With r²SCAN+rVV10, we obtain for MoAu3P2 [Pm] a formation energy of -0.25 eV per atom.
Calculations on Ni2SnRuO6 [R-3m, No. 166] with r²SCAN+U+rVV10 yield a formation energy of -1.13 eV per atom.